Simulation summary

1. HfZrTiS6 in Cm, monoclinic, 2D sheet, layer count 2: HSE12s (remark: doubtful: the run may have ended in a false, metastable or unconverged electronic or spin state) electron affinity 5.40 eV
2. MnIrCl6 in C2, sheet, 1 layer: LDA largest spin moment on one atom 3.655 μB